DFT results

When a regular Ge-Ge bond with an added F atom near the nitrided GeO₂/Ge(001) interface (1.1 Å on the germanium side of interface no. 2) is calculated with HISS (remark: one site in one model; shallow levels aren't counted; the passivant doesn't stay bonded at the defect), the energetically favored charge state with EF at the VBM of germanium is 1 e and the thermodynamically stable charge state for EF at the Ge CBM is -1 e.